Crystal	Case	Theory	Remark	Transition level above valence band of In0.5Ga0.5As (+1/0) [eV]
As on Ga's site with added H near the interface of Al2O3 on As-terminated In0.5Ga0.5As(001)	8.3 Å into the In0.5Ga0.5As from interface 1, the upper As-terminated (001) face of In0.5Ga0.5As against Al2O3	TASK	one site in one model; a metastable level in HSE06; the passivant doesn't stay bonded at the defect; the same calculation in HSE06 missed its lab check	0.72